compound	space group	system	method	remark	result
MoC	P-6m2	Ag migration by the vacancy mechanism, on Mo's site, paired with a vacancy of Mo	r2SCAN meta-GGA	-	QTAIM (Bader) net atomic charge of Ag at the saddle point 0.26 e; local magnetic moment on Ag in the transition state 0 Bohr magnetons; transition-state relaxation volume 1.9 Å^3; shortest Ag–C separation in the transition-state geometry 2.17 Å; shortest Ag–Mo separation in the transition-state geometry 2.54 Å
zinc-blende BP	F-43m	Ir on B's site	HSE06 hybrid DFT	-	no-phonon line energy for electron trapping by the defect in charge state +1 1.15 eV
corundum (Al2O3)	-	Ta incorporated on the Al sublattice, charge -1, spin 3/2, about C3 symmetry, nucleus: Al with 6 O at 1.79 to 2.01 Å, 3.24 Å from the atom with the most spin, mean of 3 alike	HSE06 hybrid DFT	the isotropic part lacks core polarization	isotropic component of the aluminum-27 hyperfine interaction 4.65 MHz; ²⁷Al anisotropic hyperfine constant b (A∥ = a + 2b) 0.46 MHz
Ga-Zn-O in the amorphous phase (Ga:Zn at. ratio 1:5)	-	O atom (of a hydroxyl; neighbours Zn at 2.02 Å (which has 4 O), Zn at 2.10 Å (4 O), Zn at 2.10 Å (4 O); H at 0.968 Å; 0.97 Å from the defect) at an O vacancy holding two H (charge +2; as one H on metal and a hydroxyl; the missing O was bonded to 1 Ga and 3 Zn; nearest metals Ga at 1.8 Å, Zn at 1.9 Å, Zn at 2.5 Å, Ga at 3.2 Å and Zn at 3.2 Å)	HSE06 ΔSCF on r2SCAN geometries	a learned potential made the glass; without the cell's charged background, about 0.2 eV higher per unit of positive charge	O 1s binding energy relative to the average for oxygen in the defect-free film 2.19 eV
oxygen vacancy near the HfO2/GaAs(110) interface	-	4.2 Å into amorphous HfO2 from interface 1, the upper GaAs(110) face against HfO2, site bonded to 4 Hf	HSE06 hybrid DFT	one site in one model; one charge is only metastable; the glass itself may hold the carrier; includes a wider rearrangement of the stack; this method missed its lab check	trap energy ET − EV for the -1/-2 transition, with respect to the a-HfO2 valence band 5.25 eV; E_CBM(a-HfO2) − ε(-1/-2) 0.31 eV
thermal ALD process for Mo5Si3 with MoO2Br2 as the first precursor and SiH3CH3 as the second reactant on Si-terminated Mo5Si3(110)	-	doses: 10 Pa for 2 s then 100 Pa for 10 s, with 5 s purges	a mean-field microkinetic model on RPBE//rev-vdW-DF2 (worse than guessing on published processes)	this model missed its lab check; some by-products' volatility is assumed; saturation is unsure, as dense layers rebuild the surface; no growth of Mo5Si3, with solid SiO2 favoured; that may be false, as this functional puts deposition too far uphill; not yet steady	net Mo atom uptake per ALD cycle at 400 °C 0.035 atoms/nm²; net Si atom uptake per ALD cycle at 400 °C 0.069 atoms/nm²
amorphous In-Ga-Zn oxide (In:Ga:Zn = 3:2:1)	-	O atom (bonded to 2 In and 1 Ga; 3.76 Å from the defect) at interstitial H (charge +1; as a hydroxyl; nearest metals Zn at 2.3 Å, In at 2.4 Å, In at 2.6 Å, In at 2.7 Å and In at 3.5 Å)	HSE06 on r2SCAN geometries	such values missed their lab check; a learned potential made the glass	nuclear quadrupole coupling constant C_Q of ¹⁷O 5.53 MHz
splitting of CH2CHN(CH2)CH2* into CH2CHNCH2* and CH2* on the Ni2Al3(10-11) surface with aluminum as the outermost layer	-	-	harmonic transition-state theory on rev-vdW-DF2	this method missed its lab check on barriers	base-10 logarithm of the forward reaction rate constant in s⁻¹ at 200 °C -2.3; base-10 logarithm of the forward reaction rate constant in s⁻¹ at 300 °C 0.6; base-10 logarithm of the forward reaction rate constant in s⁻¹ at 400 °C 2.6; common logarithm of the rate constant of the back reaction in s⁻¹ per site, at 300 °C and unit coverages -8.8
Na2Si2O5 in non-crystalline form	-	reaction Si-O + HF → Si-F + H-O of one molecule with one Si-O bond, attack at the Si of one SiO4 unit, 1.64 Å bond taken as typical, leaving O shared by 2 Si with a bridging angle of 130°	r2SCAN on r2SCAN+rVV10 geometries	barely checked against measurements; a learned potential made the glass; other bonds change too; probably about 0.2 eV too low, to judge by coupled cluster on molecules; the search is unsure in glasses with a metal; the highest of 2 saddles	barrier height ΔE‡ relative to the infinitely separated molecule and glass 0.85 eV
HfB2	P6/mmm	Ta incorporated on the Hf sublattice, chemical potentials bounded by the elemental phases or spontaneous vacancy formation, competing compounds not considered	r2SCAN meta-GGA	not checked against measurements; may not be converged with the cell's size	defect formation energy of dissolved Ta, Hf-rich chemical potentials, bulk Ta reference 1.02 eV; defect formation energy of dissolved Ta, B-rich chemical potentials, bulk Ta reference -2.19 eV
Ga-Zn-O in the amorphous phase (Ga:Zn at. ratio 1:1)	-	Ga atom (neighbours O at 1.87, 1.88 and 1.90 Å; H at 1.54 Å; nearest metal Zn at 3.08 Å; 1.54 Å from the defect) at an O vacancy holding two H (charge 0; as two H on metals; the missing O was bonded to 2 Ga and 1 Zn; nearest metals Ga at 1.8 Å, Ga at 2.1 Å, Zn at 2.1 Å, Ga at 3.5 Å and Zn at 3.7 Å)	r2SCAN meta-GGA	not checked against measurements; a learned potential made the glass; with the core hole its sign may differ	initial-state gallium 1s core-electron binding energy minus its mean value in the film without defects 0.21 eV; initial-state Ga 1s core-level binding energy shift relative to the same atom in the defect-free structure 0.00 eV
ordered Mg0.5Zn0.5O	Pmc21	Y incorporated on the Zn sublattice, alloy with ordered site occupancies	r2SCAN meta-GGA	-	Bader charge on Y for defect charge state q = +1 2.15 e
antipolar orthorhombic (Pbca) ZrO2 with Ca on 6.25% of the cation sites and Mo on 6.25% of the cation sites	-	stress-free, one quasi-random Zr28Ca2Mo2O64 cell	HSE06 on r2SCAN+rVV10 geometries	not checked against measurements	computed E_gap (counting any defect levels) 3.24 eV
amorphous SiO2 with 4.1 OH per nm²	-	band of the Si-O stretch of OH bonded to Si (mixed with the motion of the slab's own bonds; the lower in wavenumber of 2 such; 4 modes per cell) at the reacting site before the step O-H* + Si(nPr)(OMe)3 → O-Si(OMe)3* + C3H8, 1.5 nm² cell	GGA-PBEsol	such values missed their lab check in r2SCAN+rVV10; one small patch, and a learned potential made the glass	harmonic freq. (intensity-weighted avg.) 944 cm⁻¹
net deposition reaction MoI4 (g) + 4 SiH3Cl (g) -> MoSi2 (s) + 2 SiCl2 (g) + 6 H2 (g) + 2 I2 (g)	-	-	RPBE//rev-vdW-DF2	this method missed its lab check, putting depositions too far uphill	reaction energy (electronic) 2.44 eV; free energy of reaction, ΔGr, at 200 °C and a partial pressure of 1 bar for each gas -0.44 eV; free energy of reaction, ΔGr, at 300 °C and a partial pressure of 1 bar for each gas -0.98 eV; free energy of reaction, ΔGr, at 400 °C and a partial pressure of 1 bar for each gas -1.51 eV
hydroxylated monoclinic HfO2(-111), with 2.3 terminal OH and 2.3 bridging OH per nm²	-	O atom (in C8H19HfO3; bonded to C and Hf) of the adsorbed product of the step O-Hf(OtBu)3* + H2O → O-Hf(OH)(OtBu)2* + tBuOH (earlier: Hf(OtBu)4 binds at O-H and loses OtBu as tBuOH), coverage 0.76 per nm²	r2SCAN on r2SCAN+rVV10 geometries	the product may have lower forms	Bader charge on O in the ground state -1.24 e; O Bader charge (core-hole state, incl. hole charge) -0.72 e; screening electrons gained by the adsorbate with the core hole (Bader count, which overstates charge transfer) 0.20
gas-phase ligand exchange PtH(CH3)2Cp + SiH4 → PtH2(CH3)Cp + SiH3CH3	-	-	transition-state theory with Eckart tunneling on ωB97M-V//ωB97X-D3(BJ)	not checked against measurements	log10 of the per-collision reaction probability at 100 °C in the high-pressure limit -32.0; log10 of the per-collision reaction probability at 200 °C in the high-pressure limit -26.3; log10 of the per-collision reaction probability at 300 °C in the high-pressure limit -22.6; log10 of the per-collision reaction probability at 400 °C in the high-pressure limit -20.0
regular Si-Si bond with added 2 H near the interface of SiO2 on relaxed Si0.25Ge0.75(001)	-	0.7 angstroms inside the Si0.25Ge0.75 from interface 2	HSE06 hybrid DFT	one site in one model; not checked against measurements	energy required to remove 2 H as free atoms, with the charge staying at 0 4.57 eV; energy released on binding 2 free H atoms, EF = E_VBM of Si0.25Ge0.75 4.57 eV; binding energy relative to 2 free H atoms (positive if bound), Fermi level at mid-gap of Si0.25Ge0.75 4.57 eV; binding energy vs. 2 free H atoms (bound if > 0), Fermi energy at the conduction-band minimum of Si0.25Ge0.75 4.57 eV
In-Ga-O in the amorphous phase (In:Ga at. ratio 1:2)	-	Ga atom (with a share of the trapped electrons; neighbours O at 1.87, 1.88 and 1.90 Å; nearest metal In at 2.51 Å; 2.92 Å from the defect) at an O vacancy holding one H (charge -1; as H on metal; the missing O was bonded to 3 Ga; nearest metals Ga at 1.6 Å, Ga at 2.1 Å, Ga at 2.9 Å, In at 3.1 Å and In at 3.4 Å)	r2SCAN meta-GGA	such values missed their lab check; a learned potential made the glass; metals trap two of the electrons, and in HSE06 such forms are almost never as stable as charge +1; includes a lasting rearrangement of the glass; the sign means little, as η is near 1	nuclear quadrupole coupling constant C_Q of ⁷¹Ga 14.6 MHz; electric field gradient asymmetry parameter 0.98
bare β-Ga2O3(010)	-	band of the symmetric N-C stretch of CH3 bonded to N (one mode per cell) at the reacting site after the step SiMe3(NMe2) → SiMe3* + NMe2*, 1.4 nm² cell	r2SCAN+rVV10	not checked against measurements; the product may have lower forms	integrated IR absorption intensity per cell, polarised along the surface normal 37 km/mol
amorphous mixed oxide of indium, gallium and zinc in the atomic proportions 5:1:6	-	O atom (bonded to 2 In and 2 Zn; 3.36 Å from the defect) at an O vacancy (charge 0; the missing O was bonded to 4 Zn; nearest metals Zn at 1.5 Å, Zn at 1.6 Å, Zn at 1.7 Å, Zn at 2.9 Å and Zn at 3.2 Å)	r2SCAN meta-GGA	such values missed their lab check; a learned potential made the glass	nuclear quadrupole coupling constant C_Q of ¹⁷O 5.45 MHz; electric field gradient asymmetry parameter 0.30
hexagonal BN	-	pair made of Si incorporated on the B sublattice and a H interstitial, at the measured lattice, charge +1, spin 1/2, about Cs symmetry, nucleus: B with 3 N at 1.42 to 1.47 Å, 2.65 Å from the atom with the most spin, mean of 2 alike	r2SCAN on HSE06 geometries	this charge is never the stable one	CQ(¹¹B) 3.73 MHz; Voronoi atomic spin population ρ 0.007 electrons
amorphous In-Zn oxide (In:Zn = 1:1)	-	Zn atom (neighbours O at 2.08, 2.09, 2.10 and 2.20 Å; H at 1.70 Å; nearest metal Zn at 2.82 Å; 1.7 Å from the defect) at interstitial H (charge -1; as H on metal; nearest metals Zn at 1.7 Å, Zn at 1.8 Å, Zn at 2.8 Å, Zn at 3.1 Å and In at 3.5 Å)	HSE06 ΔSCF on r2SCAN geometries	not checked against measurements; a learned potential made the glass; usually not the lowest form at this charge; without the cell's charged background, about 0.2 eV higher per unit of positive charge	Zn 2p binding energy relative to the average for zinc in the defect-free film -0.13 eV
gaseous GeHF2Cl	-	name: chlorodifluorogermane	binary-encounter-Bethe (BEB) theory on G0W0 levels//ωB97X-D3(BJ)	not checked against measurements	total electron-impact ionization cross section at 15 eV 0.381 Å²; total electron-impact ionization cross section at 20 eV 2.00 Å²; total electron-impact ionization cross section at 30 eV 4.78 Å²; total electron-impact ionization cross section at 50 eV 7.39 Å²; total electron-impact ionization cross section at 70 eV 8.21 Å²; total electron-impact ionization cross section at 100 eV 8.32 Å²